{"formula": "Cs2SrCl4", "sg": "I4/mmm", "xc": "DFT-PBEsol", "energy of formation [eV per atom]": -2.26}
{"formula": "Na4H2O2BrCl", "sg": "Pm", "xc": "HSE06+BSE", "binding energy of the lowest direct exciton [eV]": 0.756, "energy of the lowest bright exciton [eV]": 4.283, "refractive index at 589 nm with excitons": 1.727}
{"formula": "MgZn2SeTe2", "sg": "Imm2", "xc": "DFT-PBEsol", "calculated band gap [eV]": 1.53}
{"formula": "Ta2TiAl9", "sg": "Fmmm", "xc": "optB88-vdW", "volume [Å³ per atom]": 15.9}
{"formula": "FeS", "sg": "P4/nmm", "case": "+1% uniaxial strain along [100]", "xc": "r²SCAN+D3(BJ)", "remark": "without LO-TO splitting", "top optical phonon [cm⁻¹]": 426}
{"formula": "MgNbIrNi", "sg": "F-43m", "xc": "LAK", "energy of formation [eV per atom]": -0.42}
{"formula": "Cs2InGaH4", "sg": "Amm2", "xc": "DFT (r2SCAN)", "lowest optical phonon at the zone centre (negative if imaginary) [cm⁻¹]": 50.87}
{"formula": "Ta7Mo", "sg": "Cmmm", "case": "-2.4% (010) biaxial strain", "xc": "EAM (force field)", "remark": "without LO-TO splitting", "top optical phonon [cm⁻¹]": 196}
{"formula": "Ga4N3As", "sg": "P3m1", "xc": "GFN1-xTB (tight binding)", "volume [Å³ per atom]": 15.7}
{"formula": "strontium aluminum tantalate (Sr2AlTaO6)", "sg": "C2/m", "xc": "TPSSh", "calculated smallest direct gap [eV]": 4.629}
{"formula": "MnHfF6", "sg": "Fm-3m", "xc": "AM05", "lowest optical phonon at the zone centre (negative if imaginary) [cm⁻¹]": 48.52}
{"formula": "B2 CoGa", "sg": "Pm-3m", "case": "+1% biaxial strain in the (111) plane", "xc": "hybrid DFT (HSE06)", "lowest optical phonon at the zone centre (negative if imaginary) [cm⁻¹]": 226.0}